Simulation summary

## gas-phase dissociation SnH2(OMe2)⁻ (in loosely held pieces) → SnH2⁻ + Me2O
ωB97M-V//ωB97X-D3(BJ) results
remark: not checked against measurements
E_diss at 0 K: 0.22 eV